DFT results

Calculations on a (001)-oriented Ag$_5$Al$_6$ surface [C2/m] (13.3 Å thick layer) with MS0 (remark: doubtful) yield a N(E) within ~0.2 eV of E$_F$ of 0.371 states/eV per atom.
With HSE06, we obtain for Ga$_6$AlP$_4$As$_3$ [Imm2] a computed width of the largest electronic gap close to E$_F$ of 2.050 eV and a computed energy separation between the highest filled and lowest empty states of 2.050 eV.
With LDA, we obtain for NiCu [R-3m] a magnetic moment of 0.19 Bohr magnetons per atom.
With r2SCAN+D3(BJ), we obtain for Al on the In site (AlIn) (site 1 of 4) in In$_4$Te$_2$SeS [R3m] (1 of 16 replaced) a unit-cell parameter a of 4.129 Å, a cell parameter along the c axis of 51.07 Å, an average distance from the impurity site to the 4 nearest atoms of 2.652 Å and a relative change in mean atomic volume of -0.897 %.
Calculations on Ag on the Au site (AgAu) (6-fold site) in Ba$_2$Pt$_5$Au$_5$ [Pmmm] (1 of 10 replaced) with r2SCAN+SOC yield a N(E) within ~0.4 eV of E$_F$ of 0.440 states/eV per atom.
Calculations on TiNb$_2$Mo$_6$ [P$\bar{1}$] with SevenNet-l3i5 (machine-learned potential) (remark: without LO-TO splitting) yield a top zone-centre optical mode of 239 cm^-1.
Calculations on a neutral C vacancy defect (VC) (next to 6 Cr) in Ti$_2$Cr$_2$C$_3$N [R$\bar{3}$m] (32 atoms per supercell) with PBEsol yield a N(E) within ~0.4 eV of E$_F$ of 0.488 states/eV per atom, a degree of spin polarisation around E$_F$ of 6.72 %, a total spin moment m$_s$ of the cell of 1.868 μ_B and a highest spin magnetic moment among all atomic sites of 1.064 μ_B.
With r2SCAN+D3(BJ)+SOC, we obtain for a (100)-oriented YScGa surface [P4/nmm] (8.5 Å thick layer) a N(E) within ~0.2 eV of E$_F$ of 1.137 states/eV per atom.
With HISS, we obtain for a (100)-oriented Fe$_3$Al surface [I4/mmm] (10.0 Å thick layer) a computed electronic band gap of 0.00 eV. In the lab, bulk Fe3Al (Fm-3m) shows a band gap of 0 eV (metallic, no gap).
Calculations on neutral Ag on the Sn site (AgSn) in Nb$_4$AgSnC$_2$ [P$\bar{6}$m2] (32 atoms per supercell) with r2SCAN yield a N(E) within ~0.4 eV of E$_F$ of 0.482 states/eV per atom.
With HSE06, we obtain for F substituting for Cl in a sheet of CdClI (1 in 12) a computed width of the largest electronic gap close to E$_F$ of 3.840 eV and a computed energy separation between the highest filled and lowest empty states of 3.840 eV.
Calculations on Pb$_5$STe$_4$ [C2/m] with PET-OMat-S (machine-learned potential) yield a heat of formation of -0.43 eV atom⁻¹.